{"formula": "AgAl3As2Te2", "sg": "P-4m2", "case": "face: (1 1 4)", "xc": "r2SCAN+rVV10, with faces that a learned potential relaxed and DFT didn't", "formation energy of a 5 nm particle, from slabs that a learned potential relaxed and DFT didn't [eV per atom]": -0.329}
{"formula": "Cs2RuO4", "sg": "Pnma", "xc": "r2SCAN, with faces that a learned potential relaxed and DFT didn't", "formation energy of a 5 nm particle, from slabs that a learned potential relaxed and DFT didn't [eV per atom]": -1.450}
{"formula": "Bi6In2Sr5", "sg": "#55", "xc": "r2SCAN+rVV10, with faces that a learned potential relaxed and DFT didn't", "formation energy of a 5 nm particle, from slabs that a learned potential relaxed and DFT didn't [eV per atom]": -0.700}
{"formula": "CoTmSi", "sg": "#129", "xc": "r2SCAN, with faces that a learned potential relaxed and DFT didn't", "formation energy of a 5 nm particle, from slabs that a learned potential relaxed and DFT didn't [eV per atom]": -0.520}
{"formula": "Ni21Sn2B6", "sg": "Fm-3m", "case": "face: (1 0 0)", "xc": "r2SCAN, with faces that a learned potential relaxed and DFT didn't", "formation energy of a 5 nm particle, from slabs that a learned potential relaxed and DFT didn't [eV per atom]": -0.068}
{"formula": "HgCu2GeTe2Se2", "sg": "#5", "xc": "r2SCAN+rVV10, with faces that a learned potential relaxed and DFT didn't", "formation energy of a 5 nm particle, from slabs that a learned potential relaxed and DFT didn't [eV per atom]": -0.098}
{"formula": "NiCu6Y2Ba4O15", "sg": "#38", "xc": "r2SCAN, with faces that a learned potential relaxed and DFT didn't", "formation energy of a 5 nm particle, from slabs that a learned potential relaxed and DFT didn't [eV per atom]": -1.874}
{"formula": "La3GaO6", "sg": "Cmc21", "xc": "r2SCAN, with faces that a learned potential relaxed and DFT didn't", "formation energy of a 5 nm particle, from slabs that a learned potential relaxed and DFT didn't [eV per atom]": -3.190}
{"formula": "Mn7F16", "sg": "#12", "xc": "r2SCAN+U, with faces that a learned potential relaxed and DFT didn't", "formation energy of a 5 nm particle, from slabs that a learned potential relaxed and DFT didn't [eV per atom]": -2.829}
{"formula": "Au2Ag3", "sg": "#12", "xc": "r2SCAN+rVV10, with faces that a learned potential relaxed and DFT didn't", "formation energy of a 5 nm particle, from slabs that a learned potential relaxed and DFT didn't [eV per atom]": 0.118}
{"formula": "GaAuTi6", "sg": "#200", "xc": "r2SCAN, with faces that a learned potential relaxed and DFT didn't", "formation energy of a 5 nm particle, from slabs that a learned potential relaxed and DFT didn't [eV per atom]": -0.078}
{"formula": "MnBO3", "sg": "#15", "xc": "r2SCAN+U, with faces that a learned potential relaxed and DFT didn't", "formation energy of a 5 nm particle, from slabs that a learned potential relaxed and DFT didn't [eV per atom]": -2.275}
{"formula": "CoTeO4", "sg": "P21/c", "case": "face: (1 0 0)", "xc": "r2SCAN, with faces that a learned potential relaxed and DFT didn't", "formation energy of a 5 nm particle, from slabs that a learned potential relaxed and DFT didn't [eV per atom]": -1.015}
{"formula": "zircon-type yttrium orthovanadate", "xc": "r2SCAN, with faces that a learned potential relaxed and DFT didn't", "formation energy of a 5 nm particle, from slabs that a learned potential relaxed and DFT didn't [eV per atom]": -3.197}
{"formula": "Cr3AgO8", "sg": "#12", "xc": "r2SCAN, with faces that a learned potential relaxed and DFT didn't", "formation energy of a 5 nm particle, from slabs that a learned potential relaxed and DFT didn't [eV per atom]": -1.688}
{"formula": "CoBa2O4", "sg": "#62", "xc": "r2SCAN, with faces that a learned potential relaxed and DFT didn't", "formation energy of a 5 nm particle, from slabs that a learned potential relaxed and DFT didn't [eV per atom]": -2.184}
{"formula": "nickel(II) carbonate", "sg": "#167", "case": "face: (1 0 0)", "xc": "r2SCAN, with faces that a learned potential relaxed and DFT didn't", "formation energy of a 5 nm particle, from slabs that a learned potential relaxed and DFT didn't [eV per atom]": -1.344}
{"formula": "In4AsTe3", "sg": "#139", "case": "face: (0 0 1)", "xc": "r2SCAN+rVV10, with faces that a learned potential relaxed and DFT didn't", "formation energy of a 5 nm particle, from slabs that a learned potential relaxed and DFT didn't [eV per atom]": -0.236}
{"formula": "La2TiO5", "sg": "Pnma", "xc": "r2SCAN, with faces that a learned potential relaxed and DFT didn't", "formation energy of a 5 nm particle, from slabs that a learned potential relaxed and DFT didn't [eV per atom]": -3.548}
{"formula": "AuPtNb6", "sg": "#200", "xc": "r2SCAN, with faces that a learned potential relaxed and DFT didn't", "formation energy of a 5 nm particle, from slabs that a learned potential relaxed and DFT didn't [eV per atom]": 0.078}
{"formula": "Ni2HoSi3", "sg": "#139", "case": "face: (1 1 4)", "xc": "r2SCAN, with faces that a learned potential relaxed and DFT didn't", "formation energy of a 5 nm particle, from slabs that a learned potential relaxed and DFT didn't [eV per atom]": -0.500}
{"formula": "Bi5S7", "sg": "#12", "xc": "r2SCAN, with faces that a learned potential relaxed and DFT didn't", "formation energy of a 5 nm particle, from slabs that a learned potential relaxed and DFT didn't [eV per atom]": -0.264}
{"formula": "Sc6GeS3", "sg": "#11", "xc": "r2SCAN, with faces that a learned potential relaxed and DFT didn't", "formation energy of a 5 nm particle, from slabs that a learned potential relaxed and DFT didn't [eV per atom]": -1.271}
{"formula": "HfGa2O5", "sg": "#63", "xc": "r2SCAN, with faces that a learned potential relaxed and DFT didn't", "formation energy of a 5 nm particle, from slabs that a learned potential relaxed and DFT didn't [eV per atom]": -2.517}